Simulation summary

Calculations on CsWBr6 (cesium hexabromotungstate(V)) (R3m, rhombohedral) with r2SCAN+U+rVV10 yield a mean combined spin moment of each W atom and the polarization it induces of 1 μ_B.

With r2SCAN+rVV10, we obtain for AuRuF6 (C2/m, monoclinic) a mean combined spin moment of each Ru atom and the polarization it induces of 3 μ_B.

Calculations on K3RuO4F (I4/mcm, tetragonal) with r2SCAN yield a mean combined spin moment of each Ru atom and the polarization it induces of 2 μ_B.

Calculations on Ni2MnCl6 (C2/m, monoclinic) with r2SCAN+U+rVV10 yield a mean combined spin moment of each Ni atom and the polarization it induces of 2 μ_B and a mean combined spin moment of each Mn atom and the polarization it induces of 5 μ_B.

Calculations on Li6MnBr8 (Fm-3m) with r2SCAN+U yield a mean combined spin moment of each Mn atom and the polarization it induces of 5 μ_B.

With r2SCAN, we obtain for GdYF6 (P-6, hexagonal) a mean combined spin moment of each Gd atom and the polarization it induces of 7 μ_B.

Calculations on CaCu3Cr2Sb2O12 (Pn-3, cubic) with r2SCAN yield a mean combined spin moment of each Cu atom and the polarization it induces of 0.92 μ_B and a mean combined spin moment of each Cr atom and the polarization it induces of 2.88 μ_B.

With r2SCAN+U+rVV10, we obtain for CsMnCl3 (cesium manganese trichloride) (Pm-3m, cubic) a mean combined spin moment of each Mn atom and the polarization it induces of 5 μ_B.

Calculations on LiAc3Fe2O9 (P-3m1) with r2SCAN yield a mean combined spin moment of each Fe atom and the polarization it induces of 3.98 μ_B.

Calculations on CoIn2Te4 (I-42m, tetragonal) with r2SCAN+rVV10 yield a mean combined spin moment of each Co atom and the polarization it induces of 3 μ_B.

With r2SCAN+U, we obtain for K2NaMnF6 (I4/mmm, tetragonal) a mean combined spin moment of each Mn atom and the polarization it induces of 4 μ_B.

Calculations on PdGeF6 (R-3, rhombohedral) with r2SCAN yield a mean combined spin moment of each Pd atom and the polarization it induces of 2 μ_B.